Calculated properties

NbTa<sub>3</sub>As<sub>3</sub>P (C2) | PET-MAD-S 1.6 (machine-learned potential) | E<sub>f</sub> -0.8 eV per atom
Li<sub>2</sub>TiZr (Imma) | PBEsol | E<sub>f</sub> 0.1 eV per atom
scandium aluminate (ScAlO<sub>3</sub>) (R3c) | LAK (remark: doubtful: it includes the strain energy of another functional's geometry) | E<sub>f</sub> -3.6 eV per atom
CoNi4AlSi4 (Cmmm) | SCAN (remark: doubtful: it includes the strain energy of another functional's geometry) | E<sub>f</sub> -0.4 eV per atom
Ga<sub>3</sub>TeSe<sub>2</sub>, free-standing 2D crystal | PBE+D3(BJ) (remark: doubtful: it includes the strain energy of another functional's geometry) | E<sub>f</sub> -0.4 eV per atom
IrRu<sub>2</sub> (Immm) | RPBE (remark: doubtful: it includes the strain energy of another functional's geometry) | E<sub>f</sub> 0.0 eV per atom
FeTl<sub>2</sub>GeTe<sub>4</sub> (I-42m) | PBEsol | E<sub>f</sub> -0.1 eV per atom
3R-niobium disulfide, free-standing 2D crystal, 1-layer-thick film | LDA (remark: doubtful: it includes the strain energy of another functional's geometry) | E<sub>f</sub> -1.2 eV per atom